- La3NiIr2Zn3 (P-62m, hexagonal): HSE06 calculated band gap E_g 0.0 eV
- CaPtZnAl2 (I4mm): r2SCAN a 4.149 Å, unit-cell edge length c 11.06 Å
- In3GaTeSe3 (Cm, monoclinic), Bi_Te defect (next to 3 In), substitution level 1/6: r2SCAN+D3(BJ)-ATM (remark: doubtful: it includes the strain energy of another functional's geometry) substitution energy E_sub 1.5 eV
- (010) Hg3ZnS4 surface (Cm, monoclinic), t_film = 4.0 Å: r2SCAN conduction band minimum below the vacuum level 4.1 eV
- TaMnNi6 (P4/mmm, tetragonal): r2SCAN near-Fermi-level density of states (DOS, window half-width ≈ 0.4 eV) 0.558 states/eV per atom, spin polarization near the Fermi level -13.55 %, maximum atom-resolved spin moment 3.835 Bohr magnetons
- Mg3La4 (Cmmm, orthorhombic), Al_Mg defect, substitution level 1/12: r2SCAN+SOC (remark: doubtful: it includes the strain energy of another functional's geometry) substitution energy E_sub -0.6 eV
- platinum disulfide, Pt_S[0] defect in a sheet, 36-atom supercell: revTPSS (remark: doubtful) ionization potential 6.1 eV
- Ni7GaP2 (I4/mmm, tetragonal), v_Ni[0] defect (10-fold site), 50-atom supercell, referenced to the pure elements: r2SCAN E_f 1.0 eV
- InB2P2As (P3m1, trigonal): SCAN+rVV10 (remark: doubtful: it includes the strain energy of another functional's geometry) ΔH_f 0.1 eV/atom
- 4H-silicon carbide, Se_Si defect (site 2 of 2), substitution level 1/16: LDA (remark: doubtful: it includes the strain energy of another functional's geometry) substitution energy E_sub 6.5 eV
- YAu3Ga2 (P-1), neutral Ga vacancy (next to 5 Au), 24-atom cell, from the pure elements: PBEsol E_f 1.3 eV
- Ti2V4Pd3 (Fmm2): r2SCAN+SOC near-Fermi-level density of states (DOS, window half-width ≈ 0.4 eV) 1.318 states/eV per atom
- VMnGa (I4mm, tetragonal): r2SCAN elastic stiffness constant C13 141.0 GPa, elastic stiffness constant C33 278.9 GPa, elastic stiffness constant C44 106.7 GPa, Poisson's ratio ν_H in the Hill approximation 0.284, polycrystalline longitudinal sound velocity 6.529 km s⁻¹, transverse sound velocity v_t of the polycrystalline aggregate 3.587 km s⁻¹
- Hg3Zn5Te8 (Cm, monoclinic), v_Hg[0] defect (site 2 of 2), 32-atom supercell, referenced to the pure elements: HSE06 (remark: doubtful: it includes the strain energy of another functional's geometry) E_f 2.3 eV
- In3Ga4AlSb8 (Pm, monoclinic), In_i[0] defect, 32-atom supercell: BLYP+D3 calculated energy of the lowest unoccupied state relative to the highest occupied state 0.000 eV
- HfCoSi (P4/nmm, tetragonal), v_Hf[0] defect, 24-atom supercell, referenced to the pure elements: r2SCAN E_f 4.2 eV